First-principles data

Crystal & System & Functional & Remark & Distance from Ru to its nearest bonded Al neighbour [angstrom] & Ru-Al bond length (max) [angstrom] & Smallest bonded Ru–Ru distance [angstrom] & Longest Ru–Ru bond [angstrom] & Substrate–adsorbate bond distance d(Ru–O) [angstrom] \\
\hline
clean RuAl(110) surface & surface Ru atom (bonded to 6 Al and 4 Ru, and to O of the adsorbate; 0.1 Å above the adsorbate-free surface's top heavy atom) beside intact adsorbed N2O, coverage = 1.00/nm2 & r2SCAN+rVV10 & at best metastable, as a reacted form is lower & 2.58 & 2.66 & 2.98 & 3.02 & 2.03 \\